DFT results

transition-state theory on optB88-vdW//r2SCAN+rVV10 run on clean (0001) surface of ruthenium, reaction [C4H9S]* + AlMe2(OiPr) → Me* + [C4H9S]AlMe(OiPr)* (AlMe2(OiPr) = isopropoxodimethylaluminium) at a full inhibitor layer of butanethiol (bound by BuSH → C4H9S* + ½ H2; 5.7 per nm²), less one molecule per cell,, supercell area 1.57 nm², p_gas = 10 Pa (remark: not checked against measurements; from a constrained structure, not a true saddle; the top may be a constrained point on the way into the layer; with estimated vibrations) finished: log10 of the rate constant from the adsorbed state in s⁻¹ at 250 °C = 8.9
transition-state theory on optB88-vdW//r2SCAN+rVV10 run on amorphous SiO2 with 4.1 OH per nm², reaction O-H* + Hf(NMe2)4 → O-Hf(NMe2)3* + HNMe2 (Hf(NMe2)4 = tetrakis(dimethylamido)hafnium) at a full inhibitor layer of methanesulfonic acid (bound by MeSO3H + OH* → CH3SO3* + H2O; 3.4 per nm²), 1.45 nm² cell, gas at 10 Pa (remark: not checked against measurements; from a constrained structure, not a true saddle; one patch of a glass that a learned potential made; the slab has a lower form; with estimated vibrations) finished: log10 of the rate constant from the adsorbed state in s⁻¹ at 250 °C = -3.3
transition-state theory on optB88-vdW//r2SCAN+rVV10 run on clean (110) surface of tungsten, reaction [C4H10O3P]H* + MoOCl4 → [C4H10O3P]MoOCl3* + HCl at a full inhibitor layer of butylphosphonic acid (bound by BuPO3H2 → PC4H10O3* + ½ H2; 5.4 per nm²), supercell area 1.48 nm², p_gas = 10 Pa (remark: not checked against measurements; each molecule is taken to wait as the bound ion; from a constrained structure, not a true saddle; its electronic state is in doubt; the adsorbed precursor is ionized, so this holds only at about one per cell; with estimated vibrations) finished: log10 of the rate constant from the adsorbed state in s⁻¹ at 400 °C = -13.2
transition-state theory on optB88-vdW//r2SCAN+rVV10 run on amorphous Al2O3 with 7.2 OH per nm², reaction MoCl5 → MoCl4* + Cl* at a full inhibitor layer of ethanol (bound by EtOH + OH* → C2H5O* + H2O; 5.4 per nm²), 1.11 nm² cell, gas at 10 Pa (remark: not checked against measurements; from a constrained structure, not a true saddle; one patch of a glass that a learned potential made; the slab has a lower form; the top may be a constrained point on the way into the layer; with estimated vibrations) finished: log10 of the rate constant from the adsorbed state in s⁻¹ at 400 °C = 4.4
transition-state theory on rev-vdW-DF2//r2SCAN+rVV10 run on amorphous HfO₂ with 6.7 OH/nm², reaction [C2H3O2]* + Hf(MeCp)2Me(OMe) → Me* + [C2H3O2]Hf(MeCp)2(OMe)* (Hf(MeCp)2Me(OMe) = methoxo(methyl)bis(methylcyclopentadienyl)hafnium) at a full inhibitor layer of acetic acid (bound by AcOH + OH* → C2H3O2* + H2O; 6.7 per nm²), less one molecule per cell,, supercell area 1.19 nm², p_gas = 10 Pa (remark: not checked against measurements; one patch of a glass that a learned potential made; with estimated vibrations) finished: log10 of the rate constant from the adsorbed state in s⁻¹ at 250 °C = -7.3
transition-state theory on rev-vdW-DF2//r2SCAN+rVV10 run on clean TiN (100) facet, reaction [C6H6N]* + MoCl5 → Cl* + [C6H6N]MoCl4 at a full inhibitor layer of aniline (bound by aniline → C6H6N* + ½ H2; 4.5 per nm²), supercell area 1.78 nm², p_gas = 10 Pa (remark: not checked against measurements; from a constrained structure, not a true saddle; its electronic state is in doubt; other bonds change too; the adsorbed precursor is ionized, so this holds only at about one per cell; the top may be a constrained point on the way into the layer; with estimated vibrations) finished: log10 of the rate constant from the adsorbed state in s⁻¹ at 400 °C = -4.0
transition-state theory on optB88-vdW//r2SCAN+rVV10 run on 2×1-reconstructed Ge(100) with both atoms of each dimer terminated by one H apiece, reaction SiH3Me → SiH2Me* + H* (SiH3Me = methylsilane), supercell area 1.28 nm², p_gas = 10 Pa (remark: r2SCAN+rVV10 missed its lab check on sticking probabilities; with estimated vibrations) finished: log10 of the rate constant from the adsorbed state in s⁻¹ at 250 °C = -2.5
transition-state theory on optB88-vdW//r2SCAN+rVV10 run on a-Si₃N₄ surface bearing 4.3 NH₂ groups and 4.3 NH groups per nm², reaction Mo(MeCp)(CO)2(NO) → Mo(MeCp)(CO)(NO)* + CO (Mo(MeCp)(CO)2(NO) = dicarbonyl(methylcyclopentadienyl)(nitrosyl)molybdenum) at a full inhibitor layer of acetylacetone (enol) (bound by Hacac + NH2* → C5H7O2* + NH3; 3.4 per nm²), supercell area 1.16 nm², p_gas = 10 Pa (remark: not checked against measurements; from a constrained structure, not a true saddle; its edge-sharing tetrahedra may be unusually reactive; one patch of a glass that a learned potential made; the slab has a lower form; with estimated vibrations) finished: log10 of the rate constant from the adsorbed state in s⁻¹ at 250 °C = -33.1
transition-state theory on ωB97M-V//r2SCAN+rVV10 run on Si(100)-(2×1), with one H on each dimer atom, reaction AcOH → OAc* + H* (by O-H scission, opening one of the surface's Si-Si bonds; AcOH = acetic acid), 1.18 nm² cell, gas at 10 Pa (remark: r2SCAN+rVV10 missed its lab check on sticking probabilities; with estimated vibrations) finished: log10 of the rate constant from the adsorbed state in s⁻¹ at 250 °C = -3.7
transition-state theory on optB88-vdW//r2SCAN+rVV10 run on amorphous WO₃ with 4.1 × 10¹⁴ OH/cm² (model of W native oxide), reaction O-H* + Hf(NMe2)4 → O-Hf(NMe2)3* + HNMe2 (Hf(NMe2)4 = tetrakis(dimethylamido)hafnium) at a full inhibitor layer of (dimethylamino)trimethylsilane (bound by SiMe3(NMe2) + H* → SiC3H9* + C2H7N; 2.7 per nm²), supercell area 1.46 nm², p_gas = 10 Pa (remark: not checked against measurements; a surface atom is drawn up, over an unknown barrier; from a constrained structure, not a true saddle; one patch of a glass that a learned potential made; the true top may be higher; with estimated vibrations) finished: log10 of the rate constant from the adsorbed state in s⁻¹ at 250 °C = -21.2
transition-state theory on ωB97M-V//r2SCAN+rVV10 run on hydroxylated monoclinic ZrO2(-111), with 4.5 bridging OH per nm², reaction O-H* + Hf(NMe2)4 → O-Hf(NMe2)3* + HNMe2 (Hf(NMe2)4 = tetrakis(dimethylamido)hafnium) at a full inhibitor layer of butanethiol (bound by BuSH + OH* → C4H9S* + H2O; 3.0 per nm²), 1.33 nm² cell, gas at 10 Pa (remark: not checked against measurements; with estimated vibrations) finished: log10 of the rate constant from the adsorbed state in s⁻¹ at 250 °C = -4.8
transition-state theory on rev-vdW-DF2//r2SCAN+rVV10 run on bare Cu(111), reaction Hf(NMe2)4 → C8H23HfN4* + H* (by C-H scission; Hf(NMe2)4 = tetrakis(dimethylamido)hafnium) at a full inhibitor layer of butylamine (bound by BuNH2 → C4H10N* + ½ H2; 6.1 per nm²), 1.48 nm² cell, gas at 10 Pa (remark: not checked against measurements; a surface atom is drawn up, over an unknown barrier; from a constrained structure, not a true saddle; with estimated vibrations) finished: log10 of the rate constant from the adsorbed state in s⁻¹ at 250 °C = -32.9
transition-state theory on optB88-vdW//r2SCAN+rVV10 run on Cu2O(100) with 5.6 bridging OH per nm² (a model of copper's native oxide), reaction O-H* + MoO2Br2 → O-MoOBr2(OH)*, 1.43 nm² cell, gas at 10 Pa (remark: r2SCAN+rVV10 missed its lab check on sticking probabilities; an electron probably moves on adsorption; its electronic state is in doubt; with estimated vibrations) finished: log10 of the rate constant from the adsorbed state in s⁻¹ at 250 °C = 3.1
transition-state theory on HSE06-D3(BJ)//r2SCAN+rVV10 run on amorphous Si2N2O with 1.7 NH2, 3.4 OH and 3.4 NH per nm², reaction O-H* + PCl3 → O-PCl2* + HCl, 1.18 nm² cell, gas at 10 Pa (remark: r2SCAN+rVV10 missed its lab check on sticking probabilities; its edge-sharing tetrahedra may be unusually reactive; one patch of a glass that a learned potential made; the slab has a lower form; with estimated vibrations) finished: log10 of the rate constant from the adsorbed state in s⁻¹ at 250 °C = 0.6
transition-state theory on rev-vdW-DF2//r2SCAN+rVV10 run on clean (110) surface of molybdenum, reaction MoO2Cl2 → MoO2Cl* + Cl* at a full inhibitor layer of pivalic acid (bound by tBuCOOH → C5H9O* + O* + ½ H2; 2.6 per nm²), supercell area 1.54 nm², p_gas = 10 Pa (remark: not checked against measurements; from a constrained structure, not a true saddle; the top may be a constrained point on the way into the layer; with estimated vibrations) finished: log10 of the rate constant from the adsorbed state in s⁻¹ at 400 °C = 8.3